* AsCu3S3Se (space group #160): r2SCAN density of states within about 0.4 eV of the Fermi level 0.379 states/eV per atom, highest zone-centre vibration of the computed cell 316.5 cm⁻¹, energy of mixing from Cu3AsS4 and Cu3AsSe4 in the P-43m structure 5.544 meV/atom